Computed values

KAlC2O6 (R-3, No. 148), V_{Al}^0 center, 40-atom simulation cell by PBEsol → total spin moment per cell 3 μ_B, largest on-site spin moment 0.191 μ_B
Nb4AlSnC2 (P-6m2, No. 187), B_{C} center, substituted fraction x = 1/8 by PBEsol → substitutional energy 0.3 eV
W4Mo2C3 (Cm), (010) surface, 18.0 Å film by r2SCAN → electronic DOS in a window of about ±0.2 eV centered on the Fermi energy 0.604 states/eV per atom
Fe2Pd7(010) slab (Fmmm, No. 69), film thickness 11.3 Å by HSEsol (remark: doubtful: it includes the strain energy of another functional's geometry) → specific surface energy 1.6 J/m^2
HfPd5Cu2 (C2/m, No. 12), V_{Hf}^0 center, 32-atom simulation cell by PBEsol → electronic DOS in a window of about ±0.4 eV centered on the Fermi energy 0.771 states/eV per atom
CaSn2, (10-10)-cut slab, t ≈ 12 Å, outermost Sn atoms replaced with Ge by HSEsol → calculated band-gap energy 0.0 eV
Y2Sc3In3N8 (P-4m2, No. 115), O_{N} center (next to 2 In, 2 Sc and 2 Y), substituted fraction x = 1/16 by r2SCAN → a-axis lattice constant 4.670 Å, lattice parameter c 9.368 Å, avg. dopant–NN distance (6 neighbors) 2.386 Å, relative change in volume per atom 0.284 %
Ir3B2 (Fdd2, No. 43), V_{Ir}^0 center (site 2 of 2), supercell of 30 atoms, under boron-rich conditions by r2SCAN → formation energy 1.7 eV
BaSiP2O8 (C2/m, No. 12), Sb_{P} center, substituted fraction x = 1/8 by PET-OMat-S (machine-learned potential) (remark: doubtful: the cell isn't fully relaxed) → substitutional energy 5.4 eV
YScAlN3 (P3m1, No. 156), V_{Y}^0 center (site 2 of 2), 48-atom simulation cell by r2SCAN → average nearest-neighbor outward relaxation at the defect site 0.124 Å, largest atomic shift in the host crystal 0.142 Å
NbPt2Pd6(001) slab (C2/m, No. 12), film thickness 11.8 Å by HISS → WF 5.0 eV
Cs4IrRhBr10 (I4/mmm, No. 139) by PBEsol → electronic DOS in a window of about ±0.4 eV centered on the Fermi energy 0.771 states/eV per atom, spin polarization around the Fermi energy -20.06 %, largest on-site spin moment 0.441 μ_B
La2RuZn3 (R-3m, No. 166), Zn_{La}^0 center, 24-atom simulation cell by r2SCAN-L → electronic DOS in a window of about ±0.4 eV centered on the Fermi energy 0.672 states/eV per atom
LaYAgCu(110) slab (F-43m, No. 216), film thickness 5.1 Å by r2SCAN → electronic DOS in a window of about ±0.2 eV centered on the Fermi energy 1.200 states/eV per atom
WIr, (110)-cut slab, t ≈ 8 Å, outermost Ir atoms replaced with Pt by PBEsol → WF 4.7 eV
Ti3MoRu2 (P4/mmm, No. 123), Fe_{Ru} center, substituted fraction x = 1/8 by MS0 → electronic DOS in a window of about ±0.4 eV centered on the Fermi energy 0.649 states/eV per atom